First-principles data

According to SevenNet-l3i5 (machine-learned potential), FeY8Sb3Se4 [R-3m] has a heat of formation of -1.28 eV per atom. At the DFT (r2SCAN) level, Co substituting for Ni in MnNiSn [F-43m] (1 in 8) shows a DOS within ~0.4 eV of E_F of 0.622 states/eV per atom, a spin polarization P close to the Fermi level of -15.92 %, a total spin magnetic moment of the cell of 29.59 μB and a largest single-site spin moment (m_max) of 3.782 μB. At the hybrid DFT (HSE06) level, a neutral vacancy on the arsenic sublattice in Rh6SrGeAs3 [P-6m2] (33-atom host supercell) shows a DOS within ~0.4 eV of E_F of 0.342 states/eV per atom. According to r²SCAN+rVV10, Ni4LaSi2 [I4/mcm] has a heat of formation of -0.58 eV per atom.